Calculated properties

r2SCAN meta-GGA gives tetragonal MnCuAu5 (P4/mmm, No. 123) a principal EFG component Vzz at the Mn site of 0.29 ×10²¹ V/m², a manganese electric field gradient (EFG) asymmetry parameter of 0.30, a modulus of the manganese nuclear quadrupole coupling e²Qq/h of 2.29 MHz, a maximum manganese nuclear quadrupole resonance (NQR) frequency of 0.674 MHz, a principal EFG component Vzz at the Cu site of -0.88 ×10²¹ V/m² and a copper electric field gradient (EFG) asymmetry parameter of 0.07.

r2SCAN meta-GGA gives CuZn11Ga17 (Cm) a principal EFG component Vzz at the Cu site of -0.68 ×10²¹ V/m², a copper electric field gradient (EFG) asymmetry parameter of 0.27, a modulus of the copper nuclear quadrupole coupling e²Qq/h of 3.62 MHz and a maximum copper nuclear quadrupole resonance (NQR) frequency of 1.83 MHz.

r2SCAN meta-GGA gives trigonal CaGa2Ge2 (P-3m1, No. 164) a principal EFG component Vzz at the Ca site of 0.44 ×10²¹ V/m², a calcium electric field gradient (EFG) asymmetry parameter of 0.00, a modulus of the calcium nuclear quadrupole coupling e²Qq/h of 0.438 MHz, a maximum calcium nuclear quadrupole resonance (NQR) frequency of 0.094 MHz, a principal EFG component Vzz at the Ga site of 3.19 ×10²¹ V/m² and a gallium electric field gradient (EFG) asymmetry parameter of 0.00.

r²SCAN+rVV10 predicts that rhombohedral Pb3As2Te2S4 (R-3m, No. 166) has a principal EFG component Vzz at the As site of -1.80 ×10²¹ V/m², an arsenic electric field gradient (EFG) asymmetry parameter of 0.00, a modulus of the arsenic nuclear quadrupole coupling e²Qq/h of 13.5 MHz, a maximum arsenic nuclear quadrupole resonance (NQR) frequency of 6.77 MHz, a principal EFG component Vzz at the Te site of -13.0 ×10²¹ V/m² and a tellurium electric field gradient (EFG) asymmetry parameter of 0.00.

r2SCAN meta-GGA predicts that tetragonal Y2Rh5SnB2 (P4/mbm, No. 127) has a principal EFG component Vzz at the Y site of 6.44 ×10²¹ V/m², an yttrium electric field gradient (EFG) asymmetry parameter of 0.78, a principal EFG component Vzz at the Sn site of 12.4 ×10²¹ V/m², a tin electric field gradient (EFG) asymmetry parameter of 0.00, a principal EFG component Vzz at the B site of -0.46 ×10²¹ V/m² and a boron electric field gradient (EFG) asymmetry parameter of 0.51.

r2SCAN meta-GGA predicts that orthorhombic BaAc2NpN5 (Immm, No. 71) has a principal EFG component Vzz at the Ba site of 15.7 ×10²¹ V/m², a barium electric field gradient (EFG) asymmetry parameter of 0.17, a modulus of the barium nuclear quadrupole coupling e²Qq/h of 89.4 MHz, a maximum barium nuclear quadrupole resonance (NQR) frequency of 44.9 MHz, a principal EFG component Vzz at the Ac site of -22.9 ×10²¹ V/m² and an actinium electric field gradient (EFG) asymmetry parameter of 0.97.

r2SCAN meta-GGA predicts that hexagonal Pr4NS3Cl3 (P6_3mc, No. 186) has a principal EFG component Vzz at the N site of 1.32 ×10²¹ V/m², a nitrogen electric field gradient (EFG) asymmetry parameter of 0.00, a modulus of the nitrogen nuclear quadrupole coupling e²Qq/h of 0.651 MHz, a maximum nitrogen nuclear quadrupole resonance (NQR) frequency of 0.488 MHz, a principal EFG component Vzz at the S site of -1.59 ×10²¹ V/m² and a sulfur electric field gradient (EFG) asymmetry parameter of 0.93.

r2SCAN meta-GGA gives trigonal Ti8Ga4C3N (P-3m1, No. 164) a principal EFG component Vzz at the N site of -0.17 ×10²¹ V/m², a nitrogen electric field gradient (EFG) asymmetry parameter of 0.00, a modulus of the nitrogen nuclear quadrupole coupling e²Qq/h of 0.085 MHz and a maximum nitrogen nuclear quadrupole resonance (NQR) frequency of 0.064 MHz.

r²SCAN+rVV10 gives TlAg2RhBr6 (R-3) a principal EFG component Vzz at the Br site of 32.5 ×10²¹ V/m², a bromine electric field gradient (EFG) asymmetry parameter of 0.18, a modulus of the bromine nuclear quadrupole coupling e²Qq/h of 243 MHz and a maximum bromine nuclear quadrupole resonance (NQR) frequency of 122 MHz.

r²SCAN+U predicts that monoclinic Cu3TiO4 (P2/m, No. 10) has a principal EFG component Vzz at the Ti site of -3.51 ×10²¹ V/m², a titanium electric field gradient (EFG) asymmetry parameter of 0.45, a modulus of the titanium nuclear quadrupole coupling e²Qq/h of 21.0 MHz and a maximum titanium nuclear quadrupole resonance (NQR) frequency of 4.40 MHz.

r2SCAN meta-GGA predicts that monoclinic Ca8Ag2Al (C2/m, No. 12) has a principal EFG component Vzz at the Ag site of -1.11 ×10²¹ V/m², a silver electric field gradient (EFG) asymmetry parameter of 0.44, a principal EFG component Vzz at the Al site of 0.59 ×10²¹ V/m², an aluminum electric field gradient (EFG) asymmetry parameter of 0.03, a modulus of the aluminum nuclear quadrupole coupling e²Qq/h of 2.09 MHz and a maximum aluminum nuclear quadrupole resonance (NQR) frequency of 0.626 MHz.

r2SCAN meta-GGA predicts that tetragonal SrCu4Zn4 (I4/m, No. 87) has a principal EFG component Vzz at the Sr site of 5.49 ×10²¹ V/m², a strontium electric field gradient (EFG) asymmetry parameter of 0.00, a modulus of the strontium nuclear quadrupole coupling e²Qq/h of 40.5 MHz, a maximum strontium nuclear quadrupole resonance (NQR) frequency of 6.74 MHz, a principal EFG component Vzz at the Cu site of 2.46 ×10²¹ V/m² and a copper electric field gradient (EFG) asymmetry parameter of 0.33.

r2SCAN meta-GGA predicts that orthorhombic CuAg2Zn3 (Cmmm, No. 65) has a principal EFG component Vzz at the Cu site of 0.49 ×10²¹ V/m², a copper electric field gradient (EFG) asymmetry parameter of 0.44, a modulus of the copper nuclear quadrupole coupling e²Qq/h of 2.63 MHz and a maximum copper nuclear quadrupole resonance (NQR) frequency of 1.36 MHz.

r²SCAN+U predicts that cubic Cs2NaMoF6 (Fm-3m, No. 225) has a principal EFG component Vzz at the Cs site of 0.00 ×10²¹ V/m², a principal EFG component Vzz at the Na site of 0.00 ×10²¹ V/m², a principal EFG component Vzz at the Mo site of 0.00 ×10²¹ V/m², a principal EFG component Vzz at the F site of 7.71 ×10²¹ V/m² and a fluorine electric field gradient (EFG) asymmetry parameter of 0.00.

r2SCAN meta-GGA predicts that monoclinic Mg2Pd3Al9 (C2/c, No. 15) has a principal EFG component Vzz at the Mg site of 0.28 ×10²¹ V/m², a magnesium electric field gradient (EFG) asymmetry parameter of 0.46, a modulus of the magnesium nuclear quadrupole coupling e²Qq/h of 1.35 MHz and a maximum magnesium nuclear quadrupole resonance (NQR) frequency of 0.390 MHz.

r²SCAN+rVV10 predicts that PbEuTe2 (P4/mmm) has a principal EFG component Vzz at the Pb site of 1.55 ×10²¹ V/m², a lead electric field gradient (EFG) asymmetry parameter of 0.06, a principal EFG component Vzz at the Eu site of 0.90 ×10²¹ V/m², a europium electric field gradient (EFG) asymmetry parameter of 0.03, a modulus of the europium nuclear quadrupole coupling e²Qq/h of 19.7 MHz and a maximum europium nuclear quadrupole resonance (NQR) frequency of 5.91 MHz.